Compound; Symmetry; Theory; Remark; Mean distance from the As site to its first shell of neighbours [Å]
CaMn2As2; P21/m; GGA-PBEsol; doubtful; 2.579
Sr2As2O2S3; C2/m; HSE; -; 1.737
InGaY4As6; Cm; r²SCAN; -; 2.808